Simulation summary

Formula	Symmetry	Case	Method	Remark	Calculated bandgap energy [eV]
Ba2(C2O4)(O2)	No. 12	-	r²SCAN	-	2.49
NaCd2InS4	R32	-	HSE06	-	2.54
Cu2RuO5	P1	-	HSE06	-	1.63
RbVF3	No. 194	-	HSE06	-	3.83
ZnInGeN3	Pna21	-	r²SCAN	-	1.30
CuHg	No. 221	-	r2SCAN+rVV10	-	0.00
W4CrFePtCu	No. 11	-	r²SCAN	-	0.00
Fe9F31	No. 164	-	r2SCAN+U	-	3.86
InGa3Te8Cl12	R32	start: HSE06	GW (G₀W₀@HSE06)	-	2.85
CuGaSi2	Imm2	-	r²SCAN	-	0.00
Sr3ScInSb4	Pnnm	-	HSE06	-	0.92
Cs3Er2Br3Cl6	No. 164	-	HSE06	4f levels left out	5.71
CuGaVO5	No. 62	-	r2SCANh	-	3.05
Lu2MoO5	No. 62	-	r²SCAN	-	0.54
CO2	P42/mnm	-	HSE06	-	8.43
Li7PS2	No. 148	-	HSE06	-	1.58